amorphous As2Se3, one HF molecule, at one cell's bottleneck, centred 2.24 Å from the nearest atom of the undisturbed glass, closest contact H to Se 2.04 Å, at the transition state by r2SCAN+rVV10 (remark: a learned potential made the glass; a lower path may be missing) → harmonic wavenumber ν̃ of the highest-frequency guest mode in a rigid glass matrix 3100 1/cm, 2nd highest harmonic eigenfrequency of the guest with the glass immobilised 690 1/cm, guest harm. vib. freq. (3rd highest, glass fixed) 540 1/cm, 4th highest harmonic normal-mode frequency of the gas species with the glass network fixed 240 1/cm, 5th highest harmonic normal-mode frequency of the gas species with the glass network fixed 180 1/cm
amorphous In-Ga-Zn-O (In:Ga:Zn = 3:1:2), O atom (neighbours Zn at 2.05 Å (which has 4 O), In at 2.08 Å (5 O), In at 2.13 Å (5 O), Zn at 2.21 Å (4 O); 2.48 Å from the defect) at an O vacancy (charge +2; the missing O was bonded to 2 In and 1 Zn; nearest metals Zn at 2.2 Å, In at 2.3 Å, In at 2.4 Å, Zn at 2.7 Å and In at 3.0 Å) by HSE06 ΔSCF on r2SCAN geometries (remark: not checked against measurements; a learned potential made the glass; includes a lasting rearrangement of the glass; without the cell's charged background, about 0.2 eV higher per unit of positive charge) → XPS chemical shift ΔE$_b$ of the O 1s level relative to its mean in the defect-free film 0.14 eV
monoclinic HfO$_2$ in P2$_1$/c, zirconium–nitrogen defect pair (ZrHf–NO), charge 0, spin 1/2, on the O site with 3 Hf at a mean 2.08 Å, about C1 symmetry, nucleus: Hf with 6 O at 2.06 to 2.26 Å and 1 N at 2.11 Å, 2.11 Å from the atom with the most spin by r2SCAN on HSE06 geometries (remark: this charge is never the stable one; the isotropic part lacks core polarization) → isotropic hyperfine coupling constant of ¹⁷⁷Hf -25.4 MHz, ¹⁷⁷Hf anisotropic hyperfine parameter b (A∥ = a + 2b) 1.55 MHz
cubic zinc-blende ZnO with Hf substituted on 4.17% of the cation sites and 4.17% of the cation sites left vacant for charge compensation, stress-free, Zn$_{44}$Hf$_2$O$_{48}$ SQS supercell, one configuration by r2SCAN+rVV10 → ECN(Hf) 4.4, mean bond length of hafnium atoms 2.013 angstrom, ECN(Zn) 4.0, mean bond length of zinc atoms 1.963 angstrom, ECN(O) 3.8, mean bond length of oxygen atoms 1.965 angstrom